Computed values

[r²SCAN+rVV10] clean (111) surface of copper, reaction [CH3S]* + Hf(NMe2)4 → NMe2* + [CH3S]Hf(NMe2)3 (Hf(NMe2)4 = tetrakis(dimethylamido)hafnium) at a full inhibitor layer of methanethiol (bound by MeSH → CH3S* + ½ H2; 6.1 per nm²), 1.48 nm² cell (remark: an unconfirmed saddle): Bader atomic charge of the Cu atom taking part in the reaction, at the transition state = 0.23 e, Bader atomic charge of the S atom taking part in the reaction, at the transition state = -0.53 e, Bader atomic charge of the Hf atom taking part in the reaction, at the transition state = 2.37 e, Bader atomic charge of the N atom taking part in the reaction, at the transition state = -1.10 e